Formula; Symmetry; System; Functional; Remark; Result
trigonal FeIr2; P-3m1; -; MACE-MPA-0 (machine-learned potential); -; "shear modulus (Hill average) 151.2 GPa; Young's modulus (Hill average) 385.3 GPa; elastic constant C11 549.1 GPa; elastic constant C12 198.6 GPa; elastic constant C13 146.1 GPa; elastic constant C33 489.6 GPa"
orthorhombic copper metagermanate; -; Zn at the Cu position (ZnCu), 1 in 6; N12; "not the ground state; doubtful: the moment doesn't fit the electron count, so bands are partly filled on this k-mesh"; "net spin moment of the cell 3.288 μB; largest spin moment on one atom 0.578 μB"